At the DFT (r2SCAN) level, a (111)-oriented surface of cubic NaIn [Fd3̄m] (outermost layer Na, subsurface In) shows a surface energy of 0.39 J/m2. According to DFT (r2SCAN), a (110)-oriented surface of tetragonal Nb₅Cu₄Si₄ [I4/m] (outermost layer Cu, subsurface NbCuSi) has a surface energy of 2.09 J/m2. According to DFT (r2SCAN), a (010)-oriented surface of monoclinic BaSc₄Si₅O₁₇ [P2₁/m] (outermost layer half a layer of O, subsurface ScO) has a surface energy of 1.43 J/m2. According to r²SCAN+rVV10, a (011)-oriented surface of orthorhombic Ba₂SnTe₅ [Pnma] (outermost layer 0.5 Te (out of 2 Te), subsurface Ba, 1.5 Te (out of 2 Te) and Te) has a surface energy of 0.45 J/m2. According to r²SCAN+rVV10, the (20-1) surface of V2Te3 [C2/m] (ending in Te over Te and Te) has a surface energy of 0.16 J/m2. At the DFT (r2SCAN) level, a (001)-oriented surface of tetragonal SmOs₄B₄ [P4₂/n] (outermost layer Os₂B₂, subsurface Sm) shows a surface energy of 3.05 J/m2. According to DFT (r2SCAN), a (130)-oriented surface of orthorhombic Sc₇AsS₅ [Cmcm] (outermost layer ScAs (out of Sc₃As), subsurface 2 Sc (out of Sc₃As) and 2 S) has a surface energy of 0.76 J/m2. According to DFT (r2SCAN), a (103)-oriented surface of tetragonal BaIr₂P₂ [I4/mmm] (outermost layer Ir, subsurface P) has a surface energy of 0.83 J/m2. At the DFT (r2SCAN) level, a (110)-oriented surface of cubic V₃Al₂C [P4₁32] (outermost layer 2 V, subsurface 2 Al) shows a surface energy of 2.39 J/m2. At the DFT (r2SCAN) level, a (001)-oriented surface of monoclinic TiNb₅C₅ [C2/m] (outermost layer half a layer of Nb, subsurface NbC) shows a surface energy of 2.69 J/m2. At the DFT (r2SCAN) level, a (111)-oriented surface of B2 TiCo [Pm3̄m] (outermost layer half a layer of Ti, subsurface Co) shows a surface energy of 2.77 J/m2. At the DFT (r2SCAN) level, a (101̄1)-oriented surface of shandite (Ni₃Pb₂S₂) (outermost layer half a layer of NiPb, subsurface S) shows a surface energy of 0.82 J/m2. According to DFT (r2SCAN), the (101) surface of LaFe2P2 [I4/mmm] (ending in P over Fe) has a surface energy of 1.25 J/m2. At the r²SCAN+U level, a (101)-oriented surface of orthorhombic Ba₂CrO₄ [Pnma] (outermost layer 2 O, subsurface Ba) shows a surface energy of 0.70 J/m2. At the DFT (r2SCAN) level, a (010)-oriented surface of orthorhombic Y₄Mg₂C [Cmmm] (outermost layer Mg, subsurface Y) shows a surface energy of 0.81 J/m2. According to DFT (r2SCAN), a (101̄0)-oriented surface of hexagonal Ta₅N₆ [P6₃/mcm] (outermost layer half a layer of TaN₂, subsurface Ta₂N₂) has a surface energy of 2.53 J/m2.